| Crystal | Symmetry | Method | Result |
|---|---|---|---|
| lithium niobite | P6_3/mmc | Boltzmann equation in r2SCAN | share of the lattice thermal conductivity that is tunnelling between modes at 300 K by the Boltzmann equation in r2SCAN 0.77 %; ratio of the best direction's lattice thermal conductivity to the worst's at 300 K by the Boltzmann equation in r2SCAN 5.17; lattice thermal conductivity in its worst direction at 300 K by the Boltzmann equation in r2SCAN 5.32 W/(m K); mean width of the phonons, as a share of their frequency, at 300 K by the Boltzmann equation in r2SCAN 1.57 %; mean lattice thermal conductivity in r2SCAN at 300 K 20.12 W/(m K) |
| Bi4Al2S9 | P-3c1 | perturbation theory (r2SCAN) | electronic permittivity, as AMSET was given it 10.3 |
| orthorhombic dinickel germanide | - | r²SCAN | shear modulus 48 GPa; Young's modulus 133 GPa |
| Cu2ZnGeTe2S2 | P2_12_12 | r2SCAN+rVV10 | density 5.46 g/cm³; energy above competing phases 78 meV/atom; cohesive energy 3.47 eV/atom |
| BiCoTeO6 | P-31c | r²SCAN | electronic permittivity 5.79; lowest optical vibration at Γ 77 cm⁻¹; highest vibration at Γ, with the longitudinal shift 711 cm⁻¹ |
| CdGaO(BO3) | Ccc2 | HSE | calculated band gap 4.25 eV |
| Er3Ni6Sn5 | Immm | isotropic Eliashberg theory in r2SCAN | superconducting temperature by isotropic Eliashberg theory in r2SCAN 0.5 K |
| Ti3Nb2Mo | C2/m | r²SCAN | magnetic moment 0.00 μB/atom |